Calculated properties

Q: What does r²SCAN give for GaN(000-1) contacted by CrB?
A: The specific interface energy γi is 2.45 J/m^2.

Q: What does r²SCAN give for α-Ga2O3(0001) contacted by Ta2Ni?
A: The specific interface energy γi is -2.16 J/m^2.

Task: estimate the r²SCAN result for diamond(001) contacted by TaPt2.
Answer: specific interface energy γi 4.30 J/m^2

Q: What does r²SCAN give for O-terminated diamond(111) contacted by Cr3Ga?
A: The specific interface energy γi is -4.13 J/m^2.

Task: estimate the r²SCAN result for Si(111) contacted by Ni2Si, with Mo segregation.
Answer: specific interface energy γi 0.49 J/m^2

Q: What does r²SCAN give for Ge(111) contacted by YAg?
A: The specific interface energy γi is -0.98 J/m^2.

Task: estimate the r²SCAN result for CdTe(001) contacted by GdSi.
Answer: specific interface energy γi -0.14 J/m^2

Task: estimate the r²SCAN result for ZnO(000-1) contacted by PtSn.
Answer: specific interface energy γi 1.31 J/m^2

Q: What does r²SCAN give for AlN(0001) contacted by Hf5Ga3?
A: The specific interface energy γi is 1.78 J/m^2.

Task: estimate the r²SCAN result for Si(110) contacted by Au3Cu.
Answer: specific interface energy γi 0.49 J/m^2

Q: What does r²SCAN give for Si(110) contacted by PtSi, with Er segregation?
A: The specific interface energy γi is 0.21 J/m^2.

Task: estimate the r²SCAN result for Ga2AsP(001) contacted by Ca3Au.
Answer: specific interface energy γi -1.49 J/m^2

Q: What does r²SCAN give for β-Ga2O3(001) contacted by PdCoO2?
A: The specific interface energy γi is 0.68 J/m^2.

Q: What does r²SCAN give for ZnO(000-1) contacted by YAs?
A: The specific interface energy γi is -1.50 J/m^2.

Q: What does r²SCAN give for AlAs(110) contacted by YSb?
A: The specific interface energy γi is 0.78 J/m^2.

Q: What does r²SCAN give for MoPt2Si3 on SiGe(110)?
A: The specific interface energy γi is 0.72 J/m^2.

Q: What does r²SCAN give for SiGe(110) contacted by Zr3Ir?
A: The specific interface energy γi is -0.47 J/m^2.

Task: estimate the r²SCAN result for diamond(111) contacted by LaPb3.
Answer: specific interface energy γi 3.29 J/m^2

Q: What does r²SCAN give for In2AsP(110) contacted by NbC?
A: The specific interface energy γi is 0.71 J/m^2.

Task: estimate the r²SCAN result for Y2Au on AlAs(110).
Answer: specific interface energy γi -0.62 J/m^2

Task: estimate the r²SCAN result for CdZnTe2(001) contacted by Sr.
Answer: specific interface energy γi -3.60 J/m^2

Task: estimate the r²SCAN result for 6H-SiC(000-1) contacted by ScGa.
Answer: specific interface energy γi 1.34 J/m^2

Task: estimate the r²SCAN result for AlAs(001) contacted by NbB2.
Answer: specific interface energy γi 1.48 J/m^2

Q: What does r²SCAN give for CdTe(110) contacted by TiAl2?
A: The specific interface energy γi is 1.10 J/m^2.

Task: estimate the r²SCAN result for 3C-SiC(001) contacted by Ti3Pd5.
Answer: specific interface energy γi 0.64 J/m^2

Task: estimate the r²SCAN result for VB on α-Ga2O3(11-20).
Answer: specific interface energy γi -0.55 J/m^2

Task: estimate the r²SCAN result for SiGe(001) contacted by ZrNi2Si2.
Answer: specific interface energy γi 1.24 J/m^2

Task: estimate the r²SCAN result for InGaP2(001) contacted by V2AlC.
Answer: specific interface energy γi 0.45 J/m^2

Task: estimate the r²SCAN result for InAs(001) contacted by Ti.
Answer: specific interface energy γi -0.98 J/m^2

Task: estimate the r²SCAN result for ZnO(10-10) contacted by BeAu.
Answer: specific interface energy γi -0.45 J/m^2

Q: What does r²SCAN give for 6H-SiC(0001) contacted by PtBi2?
A: The specific interface energy γi is 1.34 J/m^2.

Q: What does r²SCAN give for GaP(001) contacted by MoRh3?
A: The specific interface energy γi is 0.49 J/m^2.